Computed values

Compound & Symmetry & Theory & Result \\
\hline
Ga$_{2}$SbP & P$\bar{4}$m2 & DFT-HSE06 & low-frequency dielectric constant 13.4 \\
PdK$_{2}$Br$_{4}$ & P4/mmm & r2SCAN, of the electrons alone & linear birefringence 0.229; refractive index n 1.752 \\
ScTl$_{2}$NaI$_{6}$ & Fm$\bar{3}$m & DFT-HSE06 & computed smallest direct band-gap energy E$_{g}$,dir 3.23 eV \\
YbMgC$_{2}$O$_{6}$ & R$\bar{3}$ & DFT-r2SCAN & theoretical density 4.91 g/cm³; formation energy ΔE$_{cp}$ relative to the most competing phases 39 meV/atom; energy of cohesion 5.88 eV atom⁻¹ \\
TlBa2YCu2O7 & P4/mmm & r2SCAN+rVV10 & atomic volume 14.1 Å3/atom \\
PtBaSb & P$\bar{6}$m2 & r2SCAN+rVV10 & theoretical density 8.57 g/cm³; energy of cohesion 4.79 eV atom⁻¹; N(E$_{F}$) 0.604 per eV per atom \\
CsRbCu2O2 & Amm2 & r2SCAN+rVV10 & atomic volume 24.1 Å3/atom \\
MgNa$_{2}$H$_{4}$ & Cmce & r2SCAN+rVV10 & G-modulus 24.5 GPa; modulus of elasticity in tension 58.8 GPa \\